Simulation summary

formula & case & functional & remark & result \\
\hline
the reaction CH3CH2OH* → CH2CH2OH* + H* on Rh(111) precovered with 1.9 acac per nm² & 1.57 nm² cell, acac: acetylacetonate & optB88-vdW//rev-vdW-DF2 & the same calculation in rev-vdW-DF2 missed its lab check on clean surfaces' barriers & reaction barrier measured from the adsorbed reactant 0.83 eV; reverse E$_a$ relative to isolated adsorbed products 0.76 eV \\
reaction chd* → cyclo[CH2CHCHCHCHCH]* + H* on Ir(111) precovered with 1.9 hfac per nm² & 1.61 nm² cell, chd: 1,3-cyclohexadiene, hfac: hexafluoroacetylacetonate & optB88-vdW//rev-vdW-DF2 & the same calculation in rev-vdW-DF2 missed its lab check on clean surfaces' barriers & reaction barrier measured from the adsorbed reactant 0.54 eV \\
reaction Mo((CH3)3CN)2Cl2* → Mo(CH3C(CH2)(CH3)N)((CH3)3CN)Cl2* + H* on Mo(110) precovered with 5.7 CH3 per nm² & A = 1.75 nm² & optB88-vdW//rev-vdW-DF2 & the same calculation in rev-vdW-DF2 missed its lab check on clean surfaces' barriers; a ligand has nearly left the adsorbed molecule & reaction barrier measured from the adsorbed reactant 0.99 eV \\